First-principles data

clean Mo(110) compared with amorphous TiO$_{2}$ with an OH density of 4.1 nm⁻², initial uptake of MoO2Cl2 after the inhibitor butanal (100 Pa; a layer with a one-molecule gap in each cell wherever it stays), precursor pressure of 10 Pa by transition-state theory on rev-vdW-DF2//r2SCAN+rVV10 (no better than guessing on published processes) (remark: this method missed its lab check on sticking probabilities; first steps on ideal surfaces, not a film's selectivity; one patch of a glass that a learned potential made; the limits are for a further step that takes 1 s or no time; this approach missed its lab check on selectivity; uptake on Mo(110) is rough; uptake on TiO2 is rough) => lower limit of log10 of the uptake-rate ratio Mo(110)/TiO$_{2}$ at 550 °C -0.8, orders of magnitude by which uptake on Mo(110) is faster than on TiO$_{2}$ at 550 °C, upper limit 1.1